Simulation summary

crystal & system & method & remark & lattice constant a [Å] & lattice constant b [Å] & lattice constant c [Å] \\
\hline
Hf$_{0.5}$Zr$_{0.5}$O$_2$ (polar orthorhombic, Pca2_1) with Al on 6.25% of cation sites and O-site vacancies of which 1.56% of O sites are compensating and 3.12% uncompensated & stress-free, one quasi-random Hf15Zr15Al2O61 cell & PBEsol & not checked against measurements & 5.207 & 5.006 & 5.026 \\